Simulation summary

According to MACE-MPA-0 (machine-learned potential), ScMoN3 (space group Ama2) (+4.5% biaxial strain in the (100) plane, other dimensions held) has a ΔE vs. the undeformed cell of 29.61 meV per atom and an average in-plane stress (σ_xx + σ_yy)/2 (tensile > 0) of 6.479 GPa.

According to PET-MAD-S 1.6 (machine-learned potential), intermetallic NiAuPb2 (space group P-3m1) (-3.6% (10-10) biaxial strain, out-of-plane dimension fixed) has a ΔE vs. the undeformed cell of 34.25 meV per atom and an average in-plane stress (σ_xx + σ_yy)/2 (tensile > 0) of -7.736 GPa.

At the MACE-MPA-0 (machine-learned potential) level, intermetallic MnFe2Co3 (space group P4/mmm) (under biaxial strain of +2.4% in the (110) plane) shows a ΔE vs. the undeformed cell of 15.72 meV per atom and an average in-plane stress (σ_xx + σ_yy)/2 (tensile > 0) of 8.471 GPa.

At the OFR2 level, aluminum zirconium oxide (Al2ZrO5) (space group Cmcm) (under biaxial strain of -1% in the (001) plane) shows a ΔE vs. the undeformed cell of 2.039 meV per atom and an average in-plane stress (σ_xx + σ_yy)/2 (tensile > 0) of -3.090 GPa.

At the PBEsol+D3 level, gallium nitride (GaN) (ε_[1-100] = -2.4%, uniaxial) shows a ΔE vs. the undeformed cell of 5.677 meV per atom and a longitudinal stress in uniaxial tension (+) or compression (−) of -6.779 GPa.

According to MACE-MPA-0 (machine-learned potential), BaFe2C2 (space group I4/mmm) (-3% biaxial strain in the (001) plane) has a ΔE vs. the undeformed cell of 23.06 meV per atom and an average in-plane stress (σ_xx + σ_yy)/2 (tensile > 0) of -8.591 GPa.

According to r2SCAN meta-GGA, enargite Cu3AsS4 (under biaxial strain of +0.5% in the (100) plane) has a ΔE vs. the undeformed cell of 0.432 meV per atom and an average in-plane stress (σ_xx + σ_yy)/2 (tensile > 0) of 0.765 GPa.

According to MACE-MPA-0+D3(BJ) (machine-learned potential), ordered Sn0.75Ge0.25S0.5Se1.5 (space group P3m1) (+1.6% (0001) biaxial strain, out-of-plane dimension fixed) has a ΔE vs. the undeformed cell of 4.839 meV per atom and an average in-plane stress (σ_xx + σ_yy)/2 (tensile > 0) of 1.936 GPa.

According to MACE-MPA-0+D3(BJ) (machine-learned potential), cesium bismuth oxide (Cs2Bi2O5) (space group P1) (uniaxially strained by -2.25% along [100], zero transverse strain) has a ΔE vs. the undeformed cell of 2.967 meV per atom and a longitudinal stress in uniaxial tension (+) or compression (−) of -1.926 GPa.

According to DFT (PBEsol), chalcopyrite ZnSiN2 (under biaxial strain of -1% in the (110) plane) has a ΔE vs. the undeformed cell of 2.823 meV per atom and an average in-plane stress (σ_xx + σ_yy)/2 (tensile > 0) of -4.467 GPa.

At the r2SCAN meta-GGA level, ordered Mg0.5Hg0.5S0.25Se0.75 (space group P3m1) (under biaxial strain of -3% in the (10-10) plane) shows a ΔE vs. the undeformed cell of 10.56 meV per atom and an average in-plane stress (σ_xx + σ_yy)/2 (tensile > 0) of -2.073 GPa.

At the r2SCAN+D3(BJ) level, trigonal Se (space group P3_121) (-2.25% (10-10) biaxial strain, out-of-plane dimension fixed) shows a ΔE vs. the undeformed cell of 6.640 meV per atom and an average in-plane stress (σ_xx + σ_yy)/2 (tensile > 0) of -1.818 GPa.

According to revTPSS, RbBrF2 (space group P6_3/mmc) (under biaxial strain of +1% in the (0001) plane) has a ΔE vs. the undeformed cell of -0.422 meV per atom and an average in-plane stress (σ_xx + σ_yy)/2 (tensile > 0) of 0.163 GPa.

At the rigid-ion Morse (force field) level, geikielite (MgTiO3) (ε_[0001] = -3%, uniaxial) shows a ΔE vs. the undeformed cell of 7.270 meV per atom and a longitudinal stress in uniaxial tension (+) or compression (−) of -7.336 GPa.

According to r2SCAN meta-GGA, CdSiN2 (space group I-42d) (under biaxial strain of -2.4% in the (001) plane) has a ΔE vs. the undeformed cell of 9.855 meV per atom and an average in-plane stress (σ_xx + σ_yy)/2 (tensile > 0) of -5.747 GPa.

According to MS0, Ag2SiS3 (space group Cc) (uniaxially strained by -3% along [010], zero transverse strain) has a ΔE vs. the undeformed cell of 6.232 meV per atom and a longitudinal stress in uniaxial tension (+) or compression (−) of -3.090 GPa.

According to PET-OMat-S (machine-learned potential), L12 TaRh3 (space group Pm-3m) (+6.75% shear strain between [110] and [001]) has a ΔE vs. the undeformed cell of 39.72 meV per atom and a τ_shear of 12.69 GPa.

At the DFT-LDA level, AlBN2 (space group Cm) (-0.5% biaxial strain in the (100) plane) shows a ΔE vs. the undeformed cell of 0.771 meV per atom and an average in-plane stress (σ_xx + σ_yy)/2 (tensile > 0) of -2.787 GPa.

At the PET-OMAD-S (machine-learned potential) level, CsCl-type RuAl (ε_[001] = -1.2%, uniaxial) shows a ΔE vs. the undeformed cell of 1.136 meV per atom and a longitudinal stress in uniaxial tension (+) or compression (−) of -2.347 GPa.

According to MS1, ordered Mg0.5Zn0.5O (space group Cmmm) (under biaxial strain of -0.75% in the (001) plane) has a ΔE vs. the undeformed cell of 0.159 meV per atom and an average in-plane stress (σ_xx + σ_yy)/2 (tensile > 0) of -0.950 GPa.

According to HSE06 hybrid DFT, In5As4Sb (space group R3m) (-1.5% uniaxial strain along [11-20]) has a ΔE vs. the undeformed cell of 1.520 meV per atom and a longitudinal stress in uniaxial tension (+) or compression (−) of -1.137 GPa.

At the PET-OMat-S (machine-learned potential) level, ordered Mg0.25Zn0.75O (space group P-4m2) (under biaxial strain of +2% in the (001) plane) shows a ΔE vs. the undeformed cell of 3.304 meV per atom and an average in-plane stress (σ_xx + σ_yy)/2 (tensile > 0) of 2.143 GPa.

According to EAM (force field), intermetallic Ta7Pt (space group I4/mmm) (ε_[100] = -0.5%, uniaxial) has a ΔE vs. the undeformed cell of 0.249 meV per atom and a longitudinal stress in uniaxial tension (+) or compression (−) of -0.891 GPa.

At the DFT (PBEsol) level, FrCsAt2 (space group P4/mmm) (under biaxial strain of +0.8% in the (001) plane) shows a ΔE vs. the undeformed cell of 0.492 meV per atom and an average in-plane stress (σ_xx + σ_yy)/2 (tensile > 0) of 0.195 GPa.

At the r2SCAN meta-GGA level, InAl2B2N5 (space group Imm2) (+3% uniaxial strain along [001]) shows a ΔE vs. the undeformed cell of 9.363 meV per atom and a longitudinal stress in uniaxial tension (+) or compression (−) of 11.13 GPa.

According to PET-MAD-S 1.6 (machine-learned potential), ordered PbCdS1.5Te0.5 (space group Cm) (ε_[010] = -0.8%, uniaxial) has a ΔE vs. the undeformed cell of 0.380 meV per atom and a longitudinal stress in uniaxial tension (+) or compression (−) of -0.573 GPa.

At the PET-OMat-S+D3(BJ) (machine-learned potential) level, ZrS3 (space group P21/m) (+1.5% uniaxial strain along [010]) shows a ΔE vs. the undeformed cell of 1.898 meV per atom and a longitudinal stress in uniaxial tension (+) or compression (−) of 1.979 GPa.

At the DFT (PBEsol) level, TiRhAs (space group F-43m) (-1% uniaxial strain along [111]) shows a ΔE vs. the undeformed cell of 1.050 meV per atom and a longitudinal stress in uniaxial tension (+) or compression (−) of -2.035 GPa.

At the DFT (PBEsol) level, ordered Ga0.75Al0.25P0.25As0.75 (space group Amm2) (under biaxial strain of +1.5% in the (001) plane) shows a ΔE vs. the undeformed cell of 3.551 meV per atom and an average in-plane stress (σ_xx + σ_yy)/2 (tensile > 0) of 1.690 GPa.

According to CHGNet 0.3.0+D3(BJ) (machine-learned potential), ordered Sc0.6Al0.4N (space group R-3m) (under biaxial strain of +1% in the (0001) plane) has a ΔE vs. the undeformed cell of 2.049 meV per atom and an average in-plane stress (σ_xx + σ_yy)/2 (tensile > 0) of 3.352 GPa.

At the r2SCAN meta-GGA level, ordered In0.25Ga0.75P (space group P3m1) (-3.6% (10-10) biaxial strain, out-of-plane dimension fixed) shows a ΔE vs. the undeformed cell of 38.43 meV per atom and an average in-plane stress (σ_xx + σ_yy)/2 (tensile > 0) of -8.555 GPa.

According to PET-MAD-S 1.6 (machine-learned potential), ordered Ba0.5Sr0.5F (space group R-3m) (under biaxial strain of +3% in the (0001) plane) has a ΔE vs. the undeformed cell of 11.01 meV per atom and an average in-plane stress (σ_xx + σ_yy)/2 (tensile > 0) of 1.970 GPa.